DFT results

Q: What does hybrid DFT (HSE06) give for the point defect B<sub>i</sub> in ordered Ga<sub>0.875</sub>Al<sub>0.125</sub>As [F-43m, no. 216] (atomically ordered alloy)?
A: The closest boron–gallium distance, charge state +1 is 1.96 Å and the closest boron–arsenic distance, charge state -1 is 1.93 Å.